Computed values

- In₂GaAlS₆ (R3): GGA-PBE (remark: doubtful: it includes the strain energy of another functional's geometry) E_f -0.75 eV per atom
- Ba₂HfZrN₄ (P4mm): GGA-PBEsol E_f -1.45 eV per atom
- SnO (P63mc): r²SCAN (remark: doubtful: it includes the strain energy of another functional's geometry) E_f -0.78 eV per atom; vs lab value: SnO (romarchite, P4/nmm): formation enthalpy = -285.8 kJ/mol
- ScCrB4 (Pmmm): MACE-MPA-0 (machine-learned potential) E_f -0.63 eV per atom
- MgSiN₂ (P3m1): GGA-PBEsol E_f -0.90 eV per atom
- HfLu (P6̄m2): MACE-MPA-0 (machine-learned potential) E_f 0.09 eV per atom
- Na₂TaNbO₆ (R3): SevenNet-0 (machine-learned potential) E_f -2.57 eV per atom
- Ga2Al5P2As5 (R3m): GGA-PBE E_f -0.48 eV per atom
- Ta₂Nb₃C₅ (C2/m): LDA (remark: doubtful: it includes the strain energy of another functional's geometry) E_f -0.67 eV per atom
- PdTa₂P₃F₃ (Cm): LDA (remark: doubtful: it includes the strain energy of another functional's geometry) E_f -1.28 eV per atom
- GeScGa3Te7 (P3m1): rVV10 E_f -0.34 eV per atom
- HfSiTe (P4/nmm): LDA E_f -0.80 eV per atom
- Ta₂WMoS₈ (Cm): LDA E_f -1.31 eV per atom
- KLiS₂ (P6₃/mmc): SevenNet-0 (machine-learned potential) E_f -0.92 eV per atom
- CaV₂P₄O₁₄ (P1̄): PBE+U E_f -2.85 eV per atom
- CsRbPb2Cl6 (P4/mmm): GGA-PBE E_f -1.57 eV per atom